DFT results

r²SCAN run on amorphous form of InGaZnO₄, O atom (bonded to 2 Ga and 1 Zn; 3.23 Å from the defect) at interstitial H (charge -1; as a hydroxyl; nearest metals Ga at 2.3 Å, Ga at 2.5 Å, Zn at 2.8 Å, In at 2.9 Å and In at 3.0 Å) (remark: such values missed their lab check; a learned potential made the glass; it may ionize in a larger cell; metals trap two of the electrons, and in HSE06 such forms are almost never as stable as charge +1; includes a lasting rearrangement of the glass) finished: C_Q (e²qQ/h) of ¹⁷O = -3.59 MHz, quadrupole asymmetry parameter η = 0.78
r²SCAN run on amorphous Ga2O3, Ga atom (neighbours O at 1.81, 1.88, 1.89 and 1.93 Å; nearest metal Ga at 3.01 Å; 4.31 Å from the defect) at an O vacancy (charge +1; the missing O was bonded to 3 Ga; nearest metals Ga at 1.7 Å, Ga at 1.9 Å, Ga at 2.5 Å, Ga at 3.0 Å and Ga at 3.5 Å) (remark: not checked against measurements; a learned potential made the glass; this method's Ga and In couplings were 30 to 70% too small in two measured radicals; the isotropic part lacks core polarization; this form is never the stable one in HSE06) finished: isotropic ⁶⁹Ga hyperfine interaction A_iso = 69.2 MHz, ⁶⁹Ga hyperfine tensor principal component with the smallest absolute value = 65.4 MHz, ⁶⁹Ga hyperfine tensor eigenvalue of second-largest magnitude = 66.0 MHz, largest-magnitude principal value of the ⁶⁹Ga hyperfine tensor = 76.3 MHz
scalar-relativistic r2SCAN run on carbon–ruthenium neutral-atom pair in isolation, lowest-energy state found, ratio of the interatomic potential to the unscreened nuclear repulsion (remark: not checked against measurements) finished: screening function χ at an internuclear separation of 0.15 Å = 0.344, screening function χ at an internuclear separation of 0.2 Å = 0.270, screening function χ at an internuclear separation of 0.25 Å = 0.215, screening function χ at an internuclear separation of 0.3 Å = 0.169, screening function χ at an internuclear separation of 0.35 Å = 0.134, screening function χ at an internuclear separation of 0.4 Å = 0.107
HSE06 run on Σ17 (410)[001] symmetric tilt grain boundary in rutile SnO2 (remark: from thin grains and few k-points, so it can be tenths of an eV off; the two grains' band edges are offset, which narrows the gap; a lower structure may exist; may depend on the cell's size) finished: computed Eg = 2.03 eV, highest occupied level vs. bulk VBM = 0.22 eV, energy of the lowest empty state relative to the bulk conduction-band edge = 0.03 eV
CCSD(T)//ωB97X-D3(BJ) run on gaseous AuCl, name: gold monochloride (remark: not checked against measurements) finished: vertical electron affinity = 2.05 eV, AEA = 2.15 eV, VDE (anion) = 2.39 eV
RPBE//rev-vdW-DF2 run on C₂H₄ on N/Ti-terminated TiN(100) (remark: the same calculation in rev-vdW-DF2 missed its lab check) finished: E_ads (negative if bound) = 0.15 eV, formation energy referenced to gas-phase CH₄ and H₂ = 2.57 eV
RPBE//r2SCAN+rVV10 run on clean (2×2)-reconstructed GaAs(111)B surface, neutral Si atom on Ga's site, 1.66 nm² surface cell (remark: r2SCAN+rVV10 missed its lab check; its electronic state is in doubt) finished: E_seg(6→2), negative = favourable = -0.24 eV
PBEsol ΔSCF on r2SCAN+rVV10 geometries run on Ir(111)-(2×2) with 0.25 ML of O in fcc sites, surface Ir atom (bonded to H and 9 Ir; 1.2 Å below the adsorbate-free surface's top heavy atom) beside intact adsorbed SiH(NMe2)3, adsorbed at a surface density of 0.98 × 10¹⁴ per cm² (remark: its lab check passed, but had no case like this; at best metastable, as a reacted form is lower) finished: Fermi-referenced Ir 4f7/2 XPS binding energy calibrated to a single measured peak = 60.40 eV, Ir 4f7/2 binding energy shift relative to the substrate peak = -0.41 eV
ωB97M-V//ωB97X-D3(BJ) run on gaseous InMeBr, name: bromo(methyl)indium (remark: not checked against measurements) finished: vertical IE = 7.83 eV, adiabatic ionization potential = 6.81 eV, vertical electron affinity = 1.69 eV, AEA = 2.17 eV, VDE (anion) = 2.44 eV
r2SCAN with HSE06 band edges run on MgO (#225), Sb substituting for Mg, dopant-favourable growth limit, (Δμ_Sb, Δμ_Mg) = (0, -3.47) eV with respect to the elements (remark: an unsure finite-size correction; not checked against measurements) finished: defect formation energy at the valence band maximum (q = +3) = -5.79 eV, defect formation energy at the valence band maximum (q = +2) = -2.56 eV
ωB97M-V/SMD//B3LYP-D4 with no outer waters run on aqueous [Fe(OH)3(H2O)]⁻, distorted tetrahedral, quintet finished: HOMO level = -7.479 eV, energy of the lowest unoccupied molecular orbital (which may be diffuse) = 0.735 eV, solvation energy from a continuum solvent model = -354.0 kJ mol⁻¹, electric dipole moment μ (centre-of-mass origin) = 7.06 D
HSE06 (partly with r2SCAN force constants) + T-matrix and Boltzmann transport run on c-BP, Sn substituting for B, charge state +1, free-carrier scattering neglected, defect concentration 1 × 10²⁰ cm⁻³ (remark: the same calculation in r2SCAN missed its lab check on dopants that give free carriers; from a small supercell, whose images affect the defect strongly) finished: κL reduction at 300 K = 72 %, increase in inverse thermal conductivity at 300 K = 4.8 m K/kW
RPBE//rev-vdW-DF2 run on BH₃ on Mo(110) with 1.7 preadsorbed (CH₃)₃CN per nm², surface cell area 1.75 nm² (remark: the same calculation in rev-vdW-DF2 missed its lab check on clean surfaces; the clean surface's cell may differ in width) finished: change in adsorption energy relative to the clean surface (positive = weaker binding) = -0.02 eV
PBEsol (partly with r2SCAN force constants) + T-matrix and Boltzmann transport run on m-HfO₂, interstitial Li, charge state +1, free-carrier scattering neglected, defect concentration 1 × 10²⁰ cm⁻³, directionally averaged (remark: the same calculation in r2SCAN missed its lab check on dopants that give free carriers; the defect's scattering is probably a little low; the host's anharmonic force constants fit less well than usual) finished: lattice thermal conductivity at 300 K with a boundary scattering length of 20 nm = 4.97 W/mK, lattice thermal conductivity at 300 K with a boundary scattering length of 100 nm = 7.71 W/mK, lattice thermal conductivity at 300 K with a boundary scattering length of 1000 nm = 10.7 W/mK
transition-state theory on rev-vdW-DF2//r2SCAN+rVV10 run on clean Cu(111) surface, reaction [C6H6N]* + Hf(OiPr)4 → OiPr* + [C6H6N]Hf(OiPr)3 (Hf(OiPr)4 = tetraisopropoxohafnium) at a full inhibitor layer of aniline (bound by aniline → C6H6N* + ½ H2; 5.4 per nm²), supercell area 1.48 nm², p_gas = 10 Pa (remark: not checked against measurements; a surface atom is drawn up, over an unknown barrier; an inhibitor lifts off the surface, over an unknown barrier; an unconfirmed saddle; with estimated vibrations) finished: log10(r_net / s⁻¹) per site at 150 °C, competing reactions neglected = -23.2, log10(r_net / s⁻¹) per site at 250 °C, competing reactions neglected = -18.4, log10(r_net / s⁻¹) per site at 350 °C, competing reactions neglected = -15.1
ωB97M-V/SMD//B3LYP-D4 run on the aqueous cleavage of the Si-O bond of Si(CH3)(OH)2-OSiH3 (a cluster model of a low-k organosilicate) by OH⁻, 3 further explicit waters, etchant at 1 mol/L, associative path (remark: this method missed its lab check; the change with temperature is unreliable) finished: largest free energy barrier at 80 °C measured from the reactants or any preceding minimum = 64.4 kJ mol⁻¹, log10 of the Eyring rate constant per bond (s⁻¹) at 80 °C and 1 M etchant = 3.3
transition-state theory on r2SCAN+rVV10 run on bare Ru(0001), tricarbonyl(trimethylenemethane)ruthenium adsorbed on a full inhibitor layer of 3-hexyne (bound by hexyne → C6H9* + ½ H2; 3.2 per nm²), less one molecule per cell,, 1.57 nm² cell (remark: not checked against measurements; with estimated vibrations) finished: log10(k_des/s⁻¹) for molecular desorption at 150 °C = 12.4
a collision-limit estimate on PBE0-D3(BJ) run on gas-phase reaction GeCl2(NH2)2 → GeCl(NH2)2 + Cl (remark: not checked against measurements) finished: upper limit of log10 k∞ (k∞ in s⁻¹) at 200 °C = -26.1, upper limit of log10 k∞ (k∞ in s⁻¹) at 300 °C = -18.5, upper limit of log10 k∞ (k∞ in s⁻¹) at 400 °C = -13.2
r2SCAN+rVV10 on rescaled PBEsol geometries run on RuAl (Pm-3m), step along [1-10] on the (110) surface, unreconstructed, one layer high (remark: not checked against measurements; not converged with the slab's thickness or the k-mesh; not resolved from the numerical error) finished: step-step interaction coefficient A (energy per unit length A/w², terrace width w) = 289 meV Å
PBE0-D3(BJ)//ωB97X-D3(BJ) run on gas-phase dissociative electron attachment e⁻ + GeH3(vinyl) → GeH2(vinyl) + H⁻ (remark: not checked against measurements) finished: thermodynamic threshold energy at 0 K = 2.78 eV
PBE0-D3(BJ)//ωB97X-D3(BJ) run on Cl-loss channel forming ScHCl⁻ in DEA to gaseous ScHCl₂ (remark: not checked against measurements) finished: thermodynamic threshold energy at 0 K = 4.11 eV
r2SCAN+rVV10 run on Al_Hf + V_O complex at the (010)-plane 180° domain wall in Pca2₁ orthorhombic HfO₂, unreversed tetragonal mode, in-register polar layers, q = +1, pair at nonpolar parent positions (0, 0, 0) and (-0.25, -0.25, 0.25), O site (CN = 3), ADW = 53 Å² per pair finished: shortest bond length of Al at its most favorable position at the domain wall = 1.80 Å, Bader atomic charge of Al in the minimum-energy configuration at the domain wall = 2.58 e, min. Al bond length (preferred domain) = 1.83 Å, q_Bader(Al) in the preferred domain = 2.58 e
ωB97M-V//ωB97X-D3(BJ) run on gas-phase dissociative electron attachment e⁻ + RuCpEt(CO) → RuCp(CO) + C2H5⁻ (remark: not checked against measurements) finished: thermodynamic threshold energy at 0 K = 3.20 eV
ωB97M-V/SMD//B3LYP-D4 run on reaction of HCl with Si(OH)₃(OSiF₃) in water to give SiF₃Cl and Si(OH)₄, solutes in molecular (undissociated) form, 1 M in pure water, implicit solvation only (remark: checked against only a few measurements) finished: ΔrG(25 °C) = 31.0 kJ mol⁻¹, electronic reaction energy ΔE = 34.4 kJ mol⁻¹
r2SCAN+rVV10 run on borophosphosilicate glass with three B and two P to 14 Si (modelled as Si28B6P4O75), reaction B-O + HCl → B-Cl + H-O of one molecule with one B-O bond, at one 1.38 Å bond picked as typical, with the attacked B bonded to 3 O, and the leaving O to 1 B and 1 P at an angle of 142° to the bond (remark: the glass is a bond-switching model) finished: zero-point energy correction to the pre-reaction complex energy (relative to the free gas and the empty glass) = 0.06 eV, ΔE_ZPE at the TS (vs. free gas + empty glass) = 0.03 eV, ΔZPE of reaction (vs. free molecule + bare glass) = 0.14 eV
PBEsol on r2SCAN+rVV10 geometries run on a free-standing (111) film of 5 cation layers cut from polar orthorhombic (Pca21) ZrO2, polar axis c, with 1 NH3 taken up on each face per 46 Å² cell (remark: not checked against measurements; sensitive to the arrangement of H) finished: vacuum level offset ΔE_vac (positive polar face minus negative polar face) = -1.28 eV
optB88-vdW//r2SCAN+rVV10 run on a-SiO₂ (4.1 OH/nm²), reaction O-[C3H9Si]* + MoOF4 → O-MoOF3* + [C3H9Si]F at a full inhibitor layer of (dimethylamino)trimethylsilane (bound by SiMe3(NMe2) + H* → SiC3H9* + C2H7N; 2.8 per nm²), less one molecule per cell,, 1.45 nm² supercell (remark: not checked against measurements; one patch of a glass that a learned potential made; the slab has a lower form) finished: ΔE‡ relative to the separated reactants = 0.80 eV, activation barrier from the adsorbed state = 1.62 eV, final-state energy with products adsorbed, relative to reactants at infinite separation = -0.68 eV, reaction energy including product desorption, relative to the separated reactants = -0.26 eV
scalar-relativistic PBE0 run on helium–tungsten neutral-atom pair in isolation, most stable electronic state found, E = 0 for the dissociated atoms (remark: not checked against measurements; lacks spin-orbit coupling, which matters here) finished: pair potential V(r) at r = 2 Å = 0.604 eV, pair potential V(r) at r = 2.2 Å = 0.372 eV, pair potential V(r) at r = 2.4 Å = 0.233 eV, pair potential V(r) at r = 2.6 Å = 0.144 eV, pair potential V(r) at r = 2.8 Å = 0.088 eV, pair potential V(r) at r = 3 Å = 0.052 eV
r²SCAN run on Ge (#227), under [111] uniaxial compressive stress finished: transverse strain ε⊥ orthogonal to [11̄0] and the load under an applied compressive strain of 0.8% = 0.1 %, transverse strain ε⊥ orthogonal to [11̄0] and the load under an applied compressive strain of 2% = 0.3 %, transverse strain ε⊥ orthogonal to [11̄0] and the load under an applied compressive strain of 4% = 0.7 %, transverse strain ε⊥ orthogonal to [11̄0] and the load under an applied compressive strain of 6% = 1.1 %, transverse strain ε⊥ orthogonal to [11̄0] and the load under an applied compressive strain of 8% = 1.6 %, transverse strain ε⊥ orthogonal to [11̄0] and the load under an applied compressive strain of 10% = 2.3 %
B2GP-PLYP-D3(BJ)//ωB97X-D3(BJ) run on the gas-phase dissociation PtBr2(CO)2 → PtBr2(CO) + CO (remark: not checked against measurements) finished: bond dissociation energy D_0 = 1.83 eV
rev-vdW-DF2 run on N adatom on the Si-terminated NiSi₂(111) surface, nitrogen coverage of 2.0 nm⁻², most stable position finished: maximal displacement magnitude among host atoms = 0.50 Å, elastic energy of the host crystal = 1.04 eV
r2SCAN ΔSCF on r2SCAN+rVV10 geometries run on clean W(110) surface, C atom (in C5H5; bonded to H and 2 C, and to W of the surface; C-C 1.47 to 1.49 Å, C-surface W 2.14 Å; one of 2 alike) of the adsorbed product of the step RuCp2 → Ru(C5H5)* + C5H5*, adsorbed at a surface density of 0.88 × 10¹⁴ per cm² (remark: not checked against measurements; the product may have lower forms) finished: vacuum-referenced C 1s binding-energy shift (work function of the adsorbate-free surface added) vs. C bonded to H, 2 C and Ru in gas-phase bis(cyclopentadienyl)ruthenium = -1.54 eV, initial-state part of the C 1s shift (relative to C bonded to H, 2 C and Ru in gaseous RuCp2, after adding the adsorbate-free surface's work function) = 0.95 eV, final-state (screening) part of the C 1s shift (relative to C bonded to H, 2 C and Ru in gaseous RuCp2, after adding the adsorbate-free surface's work function) = -2.49 eV